DFT results

At the r²SCAN level, cleavage through a sheet of Ca on Al sites in the (111) plane of Al (Fm-3m) (3.63 Ca per nm² or 1 per 4 primitive cells of the plane, neutral cell, cut between atomic planes 2.30 Å apart) shows a traction at a rigid opening displacement of 0.25 Å of 9.30 GPa, a traction at a rigid opening displacement of 0.45 Å of 11.5 GPa, a traction at a rigid opening displacement of 0.49 Å of 11.6 GPa, a traction at a rigid opening displacement of 0.65 Å of 11.0 GPa, a traction at a rigid opening displacement of 0.9 Å of 9.25 GPa and a traction at a rigid opening displacement of 1.4 Å of 5.53 GPa.
According to GGA-PBEsol, decohesion at a (0001) layer of indium atoms substituting for cobalt in hexagonal Co (P63/mmc) (indium sheet concentration 4.78/nm², equivalent to 1 in every 4 primitive planar cells, neutral supercell, split at an interlayer distance of 1.98 Å) has a traction at a rigid opening displacement of 0.25 Å of 24.4 GPa, a traction at a rigid opening displacement of 0.45 Å of 30.1 GPa, a traction at a rigid opening displacement of 0.53 Å of 30.4 GPa, a traction at a rigid opening displacement of 0.65 Å of 29.6 GPa, a traction at a rigid opening displacement of 0.9 Å of 24.8 GPa and a traction at a rigid opening displacement of 1.4 Å of 14.3 GPa.
According to r²SCAN, decohesion at a (111) layer of calcium atoms substituting for copper in cubic Cu (Fm-3m) (calcium sheet concentration 4.52/nm², equivalent to 1 in every 4 primitive planar cells, neutral supercell, split at an interlayer distance of 2.06 Å) has a traction at a rigid opening displacement of 2.2 Å of 3.39 GPa.